an O vacancy near the interface of amorphous La2O3 on amorphous HfO2, 1.2 Å into the amorphous La2O3 from interface 1, at a site bonded to 1 Hf + 3 La by HISS (remark: one site in one model; the same calculation in HSE06 missed its lab check) => Et − Ev (+1/0), a-La2O3 4.12 eV